First-principles data

formula & space group & case & method & remark & net spin moment [μB/atom] \\
\hline
trigonal V$_2$Pt$_3$S$_4$Se$_6$ & #156 & - & MS0 & - & 0.16 \\
rhombohedral SrMnO$_3$ (strontium manganese trioxide) & #167 & magnetic moments reversed on every other (0001) plane & LDA & - & 0.00 \\
tetragonal CoNi$_2$Pd & #123 & +2% equibiaxial strain in (001) & WC & - & 0.85 \\
SrCuTeO6 & P312 & - & HSE06 & - & 0.11 \\
trigonal VPt$_3$Se$_4$Te$_4$ & #156 & ferromagnetic & r²SCAN & - & 0.13 \\
rhombohedral CrHgO$_2$ & #166 & uudd state & LDA & - & 0.00 \\
cubic EuHg & #221 & - & N12 & - & 3.51 \\
CrRh3 & Pm-3m & +3.6% uniaxial strain along [111], other dimensions held & LDA & - & 0.31 \\
trigonal W$_2$VS$_5$Te & #156 & - & r²SCAN+D3(BJ) & - & 0.10 \\
Co2Ge & P-62m & - & HSE06 & doubtful: the cell isn't fully relaxed & 1.11 \\
tetragonal Rh$_5$Fe & #123 & - & GGA-PBEsol & - & 0.00 \\
GdCuSTe & R-3m & +1% uniaxial strain along [0001] & r²SCAN & - & 1.75 \\
orthorhombic Fe$_5$CoNi$_4$ & #65 & - & r²SCAN & - & 1.81 \\
orthorhombic FeCo$_3$Ni$_4$ & #71 & +1.6% equibiaxial strain in (100) & r²SCAN & - & 1.39 \\
tetragonal Ba$_2$NiP$_2$ & #139 & under 1 GPa pressure & HSE06 & - & 0.40 \\
FePbGe & Ima2 & - & rSCAN & - & 0.84 \\
tetragonal Fe$_6$GaGe & #123 & +3% equibiaxial strain in (001) & WC & - & 1.69 \\
hexagonal NaFeH$_3$ & #194 & ↑↓↑↓ spin order & r²SCAN & - & 0.00 \\
NaLiMnS2 & Cm & - & mBEEF & - & 0.00 \\
DyIrAl2 & Cmcm & - & HSE06 & not the ground state & 1.35 \\
cubic NbCo$_2$Pt & #225 & - & GGA-PBEsol & - & 0.20 \\
hexagonal MoAu$_5$ & #189 & +2% equibiaxial strain in (0001) & vdW-DF-cx & - & 0.14 \\
trigonal Cr$_2$NbTe$_6$ & #162 & - & GGA-PBEsol & not the ground state & 0.50 \\
cubic ZnIrBa$_2$O$_6$ & Fm$\bar{3}$m & - & GGA-PBEsol & - & 0.27 \\